Crystal; Space group; Case; Theory; Remark; Result
Cs2MgI4; I4/mmm; -; HSE06; -; calculated E_g 3.6 eV
Ta4CN3; P-6m2; (40-41) face; r2SCAN; -; surface energy σ 3.0 J m-2
TiSnO4; Cmmm; -; HSE06; -; average volume per atom 11 Å³ per atom
ScZr3N4; Pm-3m; face: (3 1 1); r2SCAN; -; "area-averaged γ of the equilibrium crystal shape (ECS) 1.54 J m-2; Wulff area fraction of the main facet family 100 %; equilibrium crystal shape (ECS) flatness 1; elongation of the crystal's equilibrium form 1; Wulff shape sphericity Ψ 0.81; formation energy of a 5 nm nanoparticle -1.854 eV atom⁻¹"
Ga15PbSnSb15; R3m; (01-12) face; r2SCAN+rVV10; perhaps lowered by a distortion; surface energy σ 0.8 J m-2
FeIrGaGe; F-43m; -; r2SCAN; -; "highest magnetic moment on any atom 2.43 μB; magnetisation μ_0M 0.00 T; abs(P(E_F)) 0.00 %; magnetic energy difference ΔE = E_other − E_FM (lowest-energy other order) -225 meV per magnetic atom"
Mo4Co3; P6/mmm; -; r2SCAN; -; "density 9.89 g/cm³; energy above the lowest-energy combination of other phases 121 meV per atom; cohesive energy 5.12 eV atom⁻¹; DOS at E_F 0.72 per eV per atom"
AgBi15O8F32; P1; (001) face; r2SCAN+rVV10; -; surface energy σ 0.5 J m-2